First-principles data

Formula & Space group & System & Theory & Remark & Result \\
\hline
amorphous In-Zn oxide (In:Zn = 5:1) & - & O atom (neighbours In at 2.07 Å (which has 5 O), In at 2.10 Å (6 O), In at 2.20 Å (6 O)), defect-free, quenched sample 2, rearranged to a lower form, 1 eV broadening, energy scale calibrated to ZnO's measured peak & r²SCAN with a full core hole & such values missed their lab check; a learned potential made the glass & O K-edge XANES onset energy at σ = 0.25 Mb 531.11 eV; O K-edge XAS intensity-weighted average energy (IWAE, 528–548 eV) 538.21 eV; energy of the 1st of 4 peaks in the oxygen K-edge X-ray absorption spectrum 533.3 eV; energy of the 2nd of 4 peaks in the O K-edge XANES 535.7 eV; O K-edge XANES peak position (peak 3 of 4) 537.8 eV; oxygen K-edge absorption peak energy (4th of 4 peaks) 547.1 eV \\
short-circuited Re(0001)/Hf0.5Zr0.5O2(111)/Re(0001) capacitor with a polar Pca2_1 film & - & 6 cation layers, ordered alloy, hcp Re strained to match the film, abrupt interfaces, single domain, polarization referenced to cubic fluorite & r²SCAN+rVV10 & the same calculation in HSE06 missed its lab check & electron Schottky barrier height with polarization pointing away from the interface 1.64 eV; electron Schottky barrier height with polarization pointing toward the interface 1.80 eV; Φp (P pointing away from the interface) 2.94 eV; hole injection barrier at the electrode to which the polarization points 2.79 eV \\
shorted capacitor of polar (Pca21) ZrO2 (001) on Ti-ended TiN(111) and under Mo(110) & - & 8 cation planes thick, rock-salt TiN and bcc Mo strained to fit the film, abrupt single-domain model, polarization counted from cubic fluorite & PBEsol on r²SCAN+rVV10 geometries & not checked against measurements; a band edge is near the Fermi level in r2SCAN+rVV10, so carriers may spill into the film; electrons in the film probably pin an interface's barrier & ΔΦBn (mean of top and bottom interfaces, up minus down polarization) 0.34 eV \\
reaction Ni(Me-amd)2* + H* → Ni(Me-amd)* + HMe-amd* on Ni/Si-terminated NiSi(010) (axes b < a < c) & - & HMe-amd: N,N'-dimethylacetamidine, Me-amd: N,N'-dimethylacetamidinate & RPBE//rev-vdW-DF2 & the surface itself rearranges; may include a sideways shift of the top layer, which this method favours; only an estimate, as no saddle converged & transition-state energy relative to the separately adsorbed reactants 0.82 eV \\
GaSb & F-43m & in tension along [111], other stresses relaxed & RPBE & the same calculation in r2SCAN missed its lab check; in r2SCAN an instability sets in before the peak & ideal strength in tension (first peak of the true stress vs. strain curve) 7.19 GPa \\
zinc-blende GaP & F-43m & Hg on Ga's site, net spin 1 μB at charge 0 and 0 μB at charge -1 & HSE06 & depends on the cell's size & ΔQ (0/-1) 1.20 amu^½ Å; max. atomic displacement, 0/-1 0.05 angstrom \\
O vacancy with 2 added H atoms near the amorphous HfO2/amorphous SiO2 interface & - & d_int = 5.5 Å (in a-HfO2, from interface #1) & HISS & one site in one model; shallow levels aren't counted; the passivant doesn't stay bonded at the defect & stable defect charge at EF − EV = 0, with EV that of a-HfO2 4 e; q(EF = E_CBM), a-HfO2 0.00 e \\
hydroxylated α-cristobalite SiO2(101) (single silanols, 4.9 OH/nm²) & - & band of the antisymmetric deformation of CH3 bonded to C (mixed with the scissor of CH2 bonded to C and N; 13 modes per cell) at the reacting site after the step O-H* + Hf(NEt2)4 → O-Hf(NEt2)3* + HNEt2, 1.6 nm² surface cell & r²SCAN+rVV10 & such values missed their lab check in r2SCAN+rVV10; the product may have lower forms & harmonic frequency ω of the band's lowest-frequency mode 1468 cm^-1; harmonic vibrational frequency of the band's highest mode 1507 cm^-1 \\
zinc cluster (n = 5) on a bare TiC(100) substrate & - & unreacted adsorbed state & RPBE & the same calculation in r2SCAN+rVV10 missed its lab check & heaped or upright form energy, taken relative to the flat-lying form -0.20 eV \\
otherwise H-saturated Ge(110) & - & reaction GeH3* + H* → GeH2* + H2(g) (elimination from an adsorbed fragment; the group's H leaves with the other site's H) at two bonded surface atoms (Ge-GeH3 and Ge-H), 1.36 nm² supercell & HSE06-D3(BJ)//r²SCAN+rVV10 & not checked against measurements; other bonds change too & reaction energy ΔEr to the isolated products 1.63 eV; reaction energy ΔE before by-product desorption, products adsorbed 1.55 eV; desorption energy of the volatile product 0.08 eV \\
interstitial O defect in the near-interface region of a SiO2/4H-SiC(1-100) stack & - & depth 5.5 Å in 4H-SiC (interface 2), coordination 1C+1Si for q = 0, 4Si for q = -2 & TASK & one site in one model; one charge is only metastable; the same calculation in HSE06 missed its lab check & position of the 0/-1 charge transition level relative to the valence-band maximum of 4H-SiC 3.27 eV \\
H at the coincidence interface of Cu(111) with two sheets of 2H-MoS2 & - & solute coverage 1 atom per 1.04 nm², 19:12 coincidence cell, 6.6° rotation, MoS2 strained -0.2% and -0.2% & r²SCAN+rVV10 & not checked against measurements; an idealized interface, with no sites tried inside the MoS2; includes a transfer of charge that parted faces wouldn't have & fracture-surface segregation energy of an interstitial solute relative to bulk Cu, solute on the MoS2 side (negative if bound) 1.18 eV \\
nitrogen interfacial diffusion at the coincidence-lattice interface of Cu(111) against O-terminated SiO2 α-quartz (0001) & - & 4:1 heterointerface supercell, azimuthal angle 0°, misfit strain of 2.8% and 2.8% accommodated in SiO2 & RPBE & the same calculation in r2SCAN missed its lab check; an idealized interface; some host atoms leave their sites in the lowest form & Q along [-101] (formation + migration) 0.50 eV; Q along [1-21] (formation + migration) 0.50 eV; change in diffusion activation energy from bulk to boundary (direction of lowest activation energy) -0.36 eV; ΔQ + E_seg for the direction of lowest activation energy, with ΔQ = Qgb − Q_bulk -0.70 eV \\
flat-held layered hexagonal Al0.67Sc0.33N containing As substituents on 8.33% of anion sites & - & zero external stress, random alloy modelled by one Al32Sc16N44As4 SQS & r²SCAN & not checked against measurements & unit-cell dimension a 3.512 angstrom; c-axis length 4.401 angstrom \\
the reaction CH2C* → CHC* + H* on Al-terminated NiAl(100) & - & - & rev-vdW-DF2 & - & C-H bond length in the transition state (breaking bond) 1.84 angstrom; TS imaginary mode frequency with a frozen slab (absolute value) 649 cm^-1; net Bader charge on the adsorbate in the activated complex -2.65 e; zero-point vibrational energy correction to the forward reaction barrier -0.14 eV \\
amorphous In2O3 & - & O atom (bonded to 4 In; 3.88 Å from the defect) at interstitial H (charge -1; as a hydroxyl; nearest metals In at 2.4 Å, In at 2.5 Å, In at 2.7 Å, In at 2.9 Å and In at 2.9 Å) & HSE06 on r²SCAN geometries & such values missed their lab check; a learned potential made the glass; it may ionize in a larger cell; metals trap two of the electrons, and in HSE06 such forms are almost never as stable as charge +1; includes a lasting rearrangement of the glass & ¹⁷O QCC (C_Q) 3.25 MHz \\